Computed values

strontium aluminum tantalate (R-3, rhombohedral); GGA-PBEsol; energy of formation: -3.20 eV per atom
GaAlO3 (R-3, rhombohedral); GGA-PBE (remark: doubtful: it includes the strain energy of another functional's geometry); energy of formation: -2.36 eV per atom
Mn2OTe (R-3m, rhombohedral); SCAN (remark: doubtful: it includes the strain energy of another functional's geometry); energy of formation: -0.83 eV per atom
ordered HgS0.5Te0.25Se0.25 (P-4m2, tetragonal); PET-OMat-S (machine-learned potential); energy of formation: -0.13 eV per atom
ScIn2AlO6 (R3, rhombohedral); vdW-DF-C09; energy of formation: -2.61 eV per atom
cubic GdNiSb; GGA-PBEsol; energy of formation: -0.93 eV per atom
ScGa3C (Pm-3m, cubic); DFT-LDA; energy of formation: 0.53 eV per atom
MgZn2S2Te (Imm2, orthorhombic); GGA-PBE; energy of formation: -0.80 eV per atom
Mg2AsI (P3m1, trigonal); DFT-LDA (remark: doubtful: it includes the strain energy of another functional's geometry); energy of formation: -0.89 eV per atom
ordered In0.4Ga0.4Al0.2N (I-4m2, tetragonal); PET-OMAD-S (machine-learned potential); energy of formation: -0.50 eV per atom
ordered Sn0.25Ge0.75S (C2/m, monoclinic); GGA-PBE (remark: doubtful: it includes the strain energy of another functional's geometry); energy of formation: -0.24 eV per atom
Cd6S3SeTe2 (P3m1, trigonal); GGA-PBEsol; energy of formation: -0.49 eV per atom
ordered Hf0.4Ti0.6N (R-3m, rhombohedral); PW91 (remark: doubtful: it includes the strain energy of another functional's geometry); energy of formation: -1.95 eV per atom
PdIrGeSi (Pm, monoclinic); GGA-PBEsol; energy of formation: -0.57 eV per atom
ordered InP0.6As0.4 (Imm2, orthorhombic); GGA-PBEsol; energy of formation: -0.20 eV per atom
Ba2BiTaO6 (P4/mmm, tetragonal); GGA-PBE; energy of formation: -2.40 eV per atom